DFT results

Q: What does HISS give for B4N2PAs (P3m1) (at 3 GPa) (remark: without LO-TO splitting)?
A: The highest optical phonon frequency at Γ is 1117 cm⁻¹.